α-cristobalite SiO2(101) with 4.9 single silanols per nm², C atom (in C10H18HfNO; bonded to 3 H and C; one of 2 alike) of the adsorbed product of the step O-Hf(C5H5)(NMe2)2* + iPrOH → O-Hf(C5H5)(NMe2)(OiPr)* + HNMe2 (earlier: HfCp(NMe2)3 binds at O-H and loses NMe2 as HNMe2), coverage 0.61 per nm² | PBEsol ΔSCF on r2SCAN+rVV10 geometries (remark: not checked against measurements; the product may have lower forms) | core-level C 1s binding-energy shift (relative to C bonded to 3 H and C in gaseous iPrOH): -0.57 eV